LaZrAs (P4/nmm); PET-MAD-S 1.6 (machine-learned potential); elastic constant C44: 33.86 GPa; Poisson's ratio (Hill average): 0.290; longitudinal speed of sound in a polycrystal: 3.886 km/s; transverse speed of sound in a polycrystal: 2.113 km/s; elastic Debye temperature: 241.0 K
LaScGa2 (P4/mmm), [001] axis strained uniaxially by +1%; PBEsol; density of states within about 0.2 eV of the Fermi level: 0.599 states/eV per atom; mean Fermi velocity: 3.710 10⁵ m/s; energy relative to the unstrained cell: 0.540 meV/atom; uniaxial stress, positive in tension: 0.812 GPa
Ca2CdAl7 (P4mm); PET-OMAD-S (machine-learned potential) (remark: without LO-TO splitting); highest zone-center phonon: 391 cm⁻¹
B5N3PAs (Imm2), +1.5% shear, axes [001] and [100]; HSE06; theoretical smallest direct gap: 1.199 eV; energy relative to the unstrained cell: 1.500 meV/atom; shear stress: 3.896 GPa
MgCrF6 (R-3); r2SCAN (remark: without LO-TO splitting); highest zone-center phonon: 655 cm⁻¹
TiMoS3Te (P3m1), at 4 GPa; r2SCAN+D3(BJ); lattice constant a: 3.223 Å; lattice constant c: 12.42 Å; density: 5.464 g/cm³; mean distance to the nearest neighbour: 2.456 Å; mean distance from the Ti site to its 3 nearest neighbours: 2.337 Å
Cu3Sn (P63/mmc), (11-20) biaxial strain, ε = +3%; LDA; density of states within about 0.2 eV of the Fermi level: 0.273 states/eV per atom; energy relative to the unstrained cell: 10.68 meV/atom; mean in-plane stress, positive in tension: 4.421 GPa
BaLiCuSi (R3m); PBEsol; bulk modulus: 46 GPa